MACE-MPA-0 (machine-learned potential) predicts that Zr3Ir2NiZnAl2 (Amm2, orthorhombic) has a formation energy of -0.8 eV per atom.
r2SCAN predicts that Al2S2Se (Immm, orthorhombic) has a formation energy of -1.0 eV per atom.
HSE06 predicts that Ir2Ga3 (P-3m1, trigonal) has a formation energy of -0.5 eV per atom.
r2SCAN gives Sr4P2ClBr (P2/m, monoclinic) a formation energy of -1.9 eV per atom.
optB88-vdW gives Pd2Pt2Al (C2/m, monoclinic) (remark: doubtful: it includes the strain energy of another functional's geometry) a formation energy of -0.5 eV per atom.
LDA gives HfZr3W4N4 (I4mm, tetragonal) (remark: doubtful: it includes the strain energy of another functional's geometry) a formation energy of -1.4 eV per atom.
WC gives CaGe4O9 (C2) (remark: doubtful: it includes the strain energy of another functional's geometry) a formation energy of -1.9 eV per atom.
r2SCAN gives NaAlS2 (R3m, rhombohedral) a formation energy of -1.4 eV per atom.
PET-MAD-S 1.6 (machine-learned potential) predicts that TiAuAl (F-43m) has a formation energy of -0.5 eV per atom.
PET-OMAD-S (machine-learned potential) gives GaBNP (P3m1, trigonal) a formation energy of -0.2 eV per atom.
MS-B86bl gives HgZn2SSe2 (P3m1, trigonal) a formation energy of -0.5 eV per atom.
PBEsol gives AgAlSeTe (Cc, monoclinic) a formation energy of -0.4 eV per atom.
rev-vdW-DF2 predicts that ZrTiC2 (Pmmn, orthorhombic) has a formation energy of -0.9 eV per atom.
LAK gives HgZnTe2 (P-4m2, tetragonal) (remark: doubtful: it includes the strain energy of another functional's geometry) a formation energy of -0.3 eV per atom.
vdW-DF2 predicts that RbSnSb (R3m, rhombohedral) has a formation energy of -0.5 eV per atom.
r2SCAN predicts that Hf2Zr3NbN6 (P-62m) has a formation energy of -1.8 eV per atom.